Simulation summary

Compound; Space group; Case; Theory; Remark; Result; experiment
Hf3TaS2Se6; P2/m; atomically thin sheet, 2 ML; rVV10; -; cleavage energy Ecl 0.44 J m-2; -
TiNbCAs; P-6m2; (11-20) surface, 8.1 Å film; r2SCAN; -; density of states N(E) averaged over approximately EF ± 0.2 eV 0.437 states/eV per atom; -
LaPd6Bi; P4/mmm; -; PBEsol; -; density of states N(E) averaged over approximately EF ± 0.4 eV 0.355 states/eV per atom; -
CaAu3Sn3; P21/m; (110) surface, 8.0 Å film; PBEsol; -; workfunction 3.92 eV; -
CrCoB; Fmmm; neutral B vacancy, 36-atom simulation cell, with respect to the elemental phases; MACE-MPA-0 (machine-learned potential); -; defect formation energy 1.77 eV; -
RaMnTeO6; P312; neutral Xe at an interstitial site, simulation box of 27 atoms; r2SCAN; -; maximum change in position of a host atom 0.411 Å; -
Ga2PSb; P1; neutral Ga vacancy (site 5 of 6), 24-atom simulation cell, with respect to the elemental phases; HSE06; doubtful: it includes the strain energy of another functional's geometry; defect formation energy 3.17 eV; -
Ca4Fe4P4C3N; I4mm; -; r2SCAN; -; "crystal density 4.048 g/cm³; average nearest-neighbor distance 2.029 Å; length of lattice vector a 5.132 Å; unit-cell parameter c 17.37 Å; mean nearest-neighbour (NN) separation for nitrogen 1.625 Å; mean nearest-neighbour (NN) separation for carbon 1.675 Å"; -
Ag14GaSn; Amm2; -; rVV10; -; density of states N(E) averaged over approximately EF ± 0.4 eV 0.285 states/eV per atom; -
Ba5Sr4Mg; P4/mmm; -; vdW-DF3-opt1; -; density of states N(E) averaged over approximately EF ± 0.2 eV 1.509 states/eV per atom; -
CsPbCl2Br; Cmmm; Au-for-Pb substitution, 1-in-6 replacement; PBEsol; doubtful; substitutional energy 2.90 eV; -
SiGe; C2; Sn-for-Ge substitution (site 2 of 3), 1-in-15 replacement; PBEsol; -; "calculated maximum gap around the Fermi energy 0.366 eV; calculated electronic gap between occupied and empty levels 0.366 eV"; Si0.5Ge0.5 (alloy, amorphous): optical gap = 1.43 eV (film, hydrogenated a-Si,Ge:H, about 50 at.% Ge, magnetron sputtered, Tauc plot)
V2Ru; P-3m1; -; MACE-MPA-0 (machine-learned potential); without LO-TO splitting; highest optical phonon frequency at Γ 260 1/cm; -
Fe4Co(001) slab; Fmmm; film 9.9 angstroms in thickness; r2SCAN; -; workfunction 4.83 eV; -
Cd2PbGeP4; I-4; -; PBEsol; -; "vt (polycrystal) 2.381 km/s; θD^el 273.6 K"; -
Mg3PtAl3Ge2(10-10) slab; P-62m; film 17.5 angstroms in thickness; r²SCAN+SOC; -; surface energy σ 0.96 J m-2; -